Simulation summary

compound	system	method	remark	initial-state Hf 4f binding-energy shift from the perfect crystal (one atom 2.6 Å from the defect's centre) [eV]	initial-state Hf 4f binding-energy shift from the perfect crystal (one atom 2.7 Å from the defect's centre) [eV]	initial-state Hf 4f binding-energy shift from the perfect crystal (one atom 3.0 Å from the defect's centre) [eV]
m-HfO2	N(O)–Ti(Hf) center, q = -1, 4-fold coordinated O site, host O–Hf bond lengths 2.14–2.25 Å	DFT (r2SCAN)	such values missed their lab check, which had only other elements; the frozen core may make Hf's shifts 10 to 20% too large	-0.46	-0.45	-0.28